First-principles data

amorphous SiO$_2$ with surface densities of 2.1 OSi(CH3)3 and 2.1 OH per nm², C atom (in C5H9N2, which has no bond to the surface; bonded to 3 H and N; C-N 1.45 Å) of reacted 1,3-dimethylimidazol-2-ylidene (turned into C5H9N2 (with H from the slab, with no bond to the surface)), adsorbate coverage of 0.69 per nm² by r2SCAN ΔSCF on r2SCAN+rVV10 geometries (remark: its lab check passed, but had no case like this; one small patch, and a learned potential made the glass; the surface is metastable, as it has a lower form; other products may be lower) => BE(C 1s) relative to E$_{vac}$ of the surface prior to adsorption (single-line experimental calibration) 292.35 eV
amorphous HfO2 with 6.7 OH per nm², C atom (in a molecule with no bond to the surface; bonded to O and Mo; one of 6 alike) of intact adsorbed Mo(CO)6, coverage 0.84 per nm² by PBEsol ΔSCF on r2SCAN+rVV10 geometries (remark: its lab check passed, but had no case like this; one small patch, and a learned potential made the glass; less sure, as electrons probably drifted into a level that the hole pulls down) => BE(C 1s) relative to E$_{vac}$ of the surface prior to adsorption (single-line experimental calibration) 292.48 eV